According to optB88-vdW, 2H-tantalum(IV) telluride [P63/mmc] has an average DOS within approximately ±0.2 eV of the Fermi level of 0.992 states/eV per atom and an E − E_1T of -1.95 meV/atom.
According to LDA, 1T-PdSe2 [P-3m1] (+2% uniaxial strain along [1-100]) has an average DOS within approximately ±0.2 eV of the Fermi level of 0.402 states/eV per atom, an average electron speed at the Fermi level of 5.801 10⁵ m/s, an elastic strain energy of 2.194 meV/atom and an axial stress under uniaxial loading (tensile positive) of 2.010 GPa.
According to r2SCAN, FeV2 [P-3m1] (remark: doubtful: a missing or small moment may come from starting with too little spin, or none) has an average DOS within approximately ±0.2 eV of the Fermi level of 0.988 states/eV per atom and an average electron speed at the Fermi level of 3.030 10⁵ m/s.
At the sX-LDA level, Cr3Si-type Nb3Si (+0.8% [001] uniaxial strain) shows an average DOS within approximately ±0.2 eV of the Fermi level of 1.063 states/eV per atom.